Computed values

Crystal	Space group	Functional	Remark	ΔHf [eV/atom]
AgBiS	Pnma	PBEsol	doubtful: it includes the strain energy of another functional's geometry	-0.02